Simulation summary

- ZrTiO4 (010) in #11, slab thickness = 7.7 Å: SevenNet-0 (machine-learned potential) surface energy σ 0.46 J/m^2